Formula  Symmetry  Case  Functional  Electronic DOS in a window of about ±0.4 eV centered on the Fermi energy [states/eV per atom]
ScZrN2  R-3m  O replacing N, 1 of 14 replaced  r2SCAN+D3(BJ)-ATM  0.237
ZrPtPdIn  F-43m  Sn replacing In, 1 of 8 replaced  GGA-PBEsol  0.557
Pt7Ag5  Cm  Ga replacing Pt (site 5 of 7), 1 of 21 replaced  HSE  0.558
Pd2Te3  R-3m  neutral missing Pd atom, 35-site supercell  r²SCAN  0.525